{"formula": "IrNdSi₃(1 0 0) surface", "sg": "#107", "case": "4.2 Å film", "xc": "PBEsol+SOC", "work function [eV]": 4.3}
{"formula": "GeSiCSn", "sg": "#8", "case": "In substituting for Ge (In(Ge)) (site 1 of 3), 1 in 6", "xc": "mBEEF", "density of states within about 0.4 eV of the Fermi level [states/eV per atom]": 0.108}
{"formula": "Al₄InAs₂Sb₃", "sg": "#160", "xc": "r²SCAN", "formation energy [eV/atom]": -0.3}
{"formula": "Fe₂HfSr₃O₉", "sg": "#164", "case": "neutral Fe vacancy (V(Fe)), 45-atom cell", "xc": "r²SCAN", "net spin moment of the cell [μB]": 16, "largest spin moment on one atom [μB]": 2.773}
{"formula": "Mg₂Hg₂SSe₃", "sg": "#8", "xc": "PBEsol", "remark": "doubtful: the gap is so narrow that the bands may be crossed or inverted", "calculated band gap [eV]": 0.1}
{"formula": "SrBaPo₂", "sg": "#123", "xc": "PBEsol", "volume [Å³/atom]": 42}
{"formula": "Sc₅Sb₄S(1 0 0) surface", "sg": "#139", "case": "4.0 Å film", "xc": "HSEsol", "work function [eV]": 3.8}
{"formula": "wurtzite SiC", "case": "Pd substituting for Si (Pd(Si)), 1 in 24", "xc": "r²SCAN", "lattice constant a [Å]": 3.096, "lattice constant c [Å]": 5.048, "mean distance from the doped site to its 4 nearest neighbours [Å]": 2.078, "change in volume per atom [%]": 1.343}